Cd3TeSe2 (space group Cm, No. 8) | Stillinger-Weber (force field) | volume: 29.7 Å³/atom
Ta2NbV3N6 (space group P31m) | PET-MAD-S 1.6 (machine-learned potential) | volume: 11.8 Å³/atom
calcium magnesium nickel oxide (CaMgNi4O8) (space group I-4, No. 82) | r2SCAN | volume: 10.6 Å³/atom
LiInO2 (space group I41/amd) | MACE-MPA-0 (machine-learned potential) | volume: 11.4 Å³/atom
In2NAs (space group R3m, No. 160) | PBEsol | volume: 21.3 Å³/atom
Cs2Ca2BrCl5 (space group I4/mmm) | PET-OMat-S+D3(BJ) (machine-learned potential) | volume: 32.3 Å³/atom
TaVSb2O10 (space group Cm, No. 8) | PBEsol | volume: 13.2 Å³/atom
Cs2Al2SO3 (space group R-3m, No. 166) | PBE | volume: 21.0 Å³/atom